Computed values

[r2SCAN meta-GGA] Sn4As3 (tin arsenide) in R-3m, r2SCAN-relaxed structure (remark: without dispersion, so weakly bound layers or chains may lie too far apart): G/A (ballistic) across (0001) = 0.296 ×10¹⁵ S/m², G/A (ballistic) across (10-10) = 0.428 ×10¹⁵ S/m², G/A (ballistic) across (11-20) = 0.436 ×10¹⁵ S/m², G/A (ballistic) across (10-11) = 0.424 ×10¹⁵ S/m²
[optB88-vdW//rev-vdW-DF2] cyclo[CH(SiI2)CHCHCHCH]* → Cp(ads) + SiI2* on the Si-terminated (10-12) surface of TaSi2 (remark: not checked against measurements): energy of reaction with all species adsorbed separately = 0.46 eV